Crystal & Space group & Case & Method & Remark & Result & experiment \\
\hline
C$_{6}$H$_{8}$N$_{10}$O$_{10}$ & P$\bar{1}$ & biaxially strained by -0.8% in the (010) plane & HSE06+D3 & - & calculated band gap 3.56 eV & - \\
2H-barium nickelate & - & +2% equibiaxial strain in (0001), other strain components zero & HSE06 & - & mean distance to the nearest neighbour 2.068 Å; shortest distance from Ba to its first shell of neighbours 2.888 Å; longest distance from Ba to its first shell of neighbours 3.049 Å & - \\
Mg$_{3}$RuPd$_{2}$Sn$_{3}$ & P$\bar{6}$2m & - & PET-OMAD-S (machine-learned potential) & - & bulk modulus 101 GPa & - \\
V2C & P-3m1 & - & LDA & doubtful: it includes the strain energy of another functional's geometry & formation energy -0.53 eV per atom & V2C (phase not stated): formation enthalpy -147.28 kJ/mol (298 K) \\